Computed values

| formula | symmetry | system | method | result |
|---|---|---|---|---|
| RhNiZnGa intermetallic | F-43m, cubic | +3.6% biaxial strain in the (110) plane | r²SCAN | ρ 9.421 g/cm3; ⟨dNN⟩ 2.498 Å; shortest Zn–neighbor distance in the first coordination shell 2.505 Å; first-shell Zn bond distance (max.) 2.640 Å; (110) out-of-plane strain -3.597 % |
| hafnium titanium selenide Hf2TiSe6 | R-3, rhombohedral | - | HSE06+D3 | ρ 6.640 g/cm3; ⟨dNN⟩ 2.585 Å; a-axis lattice constant 6.359 Å; lattice constant c 18.83 Å; average of the 6 shortest interatomic distances from the Ti site 2.567 Å |
| C2H6Hg | P2_1/c, monoclinic | - | HSE06+D3 | ρ 3.787 g/cm3; ⟨dNN⟩ 1.204 Å; a-axis lattice constant 7.443 Å; unit-cell parameter b 7.900 Å; lattice angle β of the conventional cell 118.5 deg; average of the 2 shortest interatomic distances from the Hg site 2.106 Å |
| MgCo4In3 intermetallic | P4/mmm, tetragonal | - | r²SCAN | ρ 8.765 g/cm3; ⟨dNN⟩ 2.648 Å; a-axis lattice constant 4.326 Å; lattice constant c 6.121 Å; average of the 12 shortest interatomic distances from the In site 2.785 Å |
| Pb5Se5Te | C2/m, monoclinic | - | r²SCAN | ρ 7.509 g/cm3; ⟨dNN⟩ 2.948 Å; a-axis lattice constant 13.46 Å; unit-cell parameter b 6.135 Å; lattice constant c 8.807 Å; lattice angle β of the conventional cell 108.6 deg |
| K2Ge2H4ICl | Pm | - | r²SCAN | ρ 2.734 g/cm3; ⟨dNN⟩ 2.038 Å; a-axis lattice constant 5.930 Å; unit-cell parameter b 6.375 Å; lattice constant c 6.883 Å; lattice angle β of the conventional cell 114.5 deg |
| K5Co2S4Br | I4mm | - | GGA-PBEsol | ρ 2.790 g/cm3; ⟨dNN⟩ 2.688 Å; a-axis lattice constant 9.880 Å; lattice constant c 6.358 Å; d_avg (K site to first-shell neighbours) 3.373 Å |
| rubidium cesium scandium sulfide RbCsSc2S4 | P-6m2, hexagonal | - | HSE06 | ρ 3.615 g/cm3; ⟨dNN⟩ 2.805 Å; a-axis lattice constant 3.865 Å; lattice constant c 15.50 Å; average of the 6 shortest interatomic distances from the Cs site 3.416 Å |
| NbNi2Cu3Al2 intermetallic | P3m1, trigonal | - | r²SCAN | ρ 7.144 g/cm3; ⟨dNN⟩ 2.420 Å; a-axis lattice constant 4.024 Å; lattice constant c 7.540 Å; average of the 11 shortest interatomic distances from the Ni site 2.553 Å |
| ordered In0.875Al0.125As | Amm2, orthorhombic | - | r²SCAN | ρ 5.360 g/cm3; ⟨dNN⟩ 2.583 Å; a-axis lattice constant 8.563 Å; unit-cell parameter b 8.563 Å; lattice constant c 12.08 Å; average of the 4 shortest interatomic distances from the As site 2.621 Å |
| C10H10AgN2S8 | P-1 | - | r2SCAN+D3(BJ) | ρ 2.149 g/cm3; ⟨dNN⟩ 1.360 Å; a-axis lattice constant 7.140 Å; unit-cell parameter b 7.880 Å; lattice constant c 15.04 Å; average of the 4 shortest interatomic distances from the Ag site 2.394 Å |
| niobium vanadium cobalt silicide Nb3VCo2Si4 | C2, monoclinic | - | r²SCAN | ρ 6.809 g/cm3; ⟨dNN⟩ 2.370 Å; a-axis lattice constant 6.140 Å; unit-cell parameter b 7.659 Å; lattice constant c 6.134 Å; lattice angle β of the conventional cell 108.8 deg |
| gallium bismuth oxide GaBiO2 | C2/m, monoclinic | - | GGA-PBEsol | ρ 8.938 g/cm3; ⟨dNN⟩ 2.141 Å; a-axis lattice constant 5.472 Å; unit-cell parameter b 3.134 Å; lattice constant c 6.972 Å; lattice angle β of the conventional cell 105.1 deg |
| MoW3NiSi7 | Pmm2 | - | r²SCAN | ρ 8.128 g/cm3; ⟨dNN⟩ 2.434 Å; a-axis lattice constant 3.421 Å; unit-cell parameter b 8.371 Å; lattice constant c 6.440 Å; average of the 8 shortest interatomic distances from the W site 2.558 Å |
| C42H24N16Se2 | P-1, triclinic | - | r2SCAN+D3(BJ) | ρ 1.593 g/cm3; ⟨dNN⟩ 1.181 Å; a-axis lattice constant 6.884 Å; unit-cell parameter b 11.74 Å; lattice constant c 11.90 Å; average of the 2 shortest interatomic distances from the Se site 1.470 Å |
| Sb3S2 | I4/mmm, tetragonal | - | r2SCAN+rVV10 | ρ 5.942 g/cm3; ⟨dNN⟩ 2.806 Å; a-axis lattice constant 3.761 Å; lattice constant c 16.96 Å; d_avg (Sb site to first-shell neighbours) 3.202 Å |